compound	symmetry	functional	remark	result	observed
wurtzite InAs	P63mc	DFT (PBE)	doubtful	Hill shear modulus 23.51 GPa; VRH-averaged elastic modulus E 60.69 GPa; elastic constant C11 81.76 GPa; elastic constant C12 37.00 GPa; elastic constant C13 24.97 GPa; elastic constant C33 97.48 GPa	InAs (F-43m): shear modulus 28 GPa, Young's modulus 74 GPa
Al2AsSb	P3m1, No. 156	DFT (PBE)	-	Hill shear modulus 32.35 GPa; VRH-averaged elastic modulus E 81.47 GPa; elastic constant C11 103.0 GPa; elastic constant C12 36.71 GPa; elastic constant C13 26.82 GPa	-
AuCu3-type Sn3Th	-	DFT (PBEsol)	-	Hill shear modulus 35.35 GPa; VRH-averaged elastic modulus E 92.18 GPa; elastic constant C11 108.9 GPa; elastic constant C12 62.96 GPa; elastic constant C44 47.21 GPa; Poisson's ratio (Voigt–Reuss–Hill average) 0.304	-
Sc2AlN3	I-4m2	DFT (PBE)	-	Hill shear modulus 54.57 GPa; VRH-averaged elastic modulus E 146.3 GPa; elastic constant C11 261.4 GPa; elastic constant C12 66.12 GPa; elastic constant C13 131.6 GPa	-